Computed values

Calculations on Ge2O6Sn [C2] with PBEsol yield a bulk modulus of 28 GPa.
Calculations on Se4SnZr [P2/m] with PBE yield a density of states within about 0.4 eV of the Fermi level of 0.244 states/eV per atom.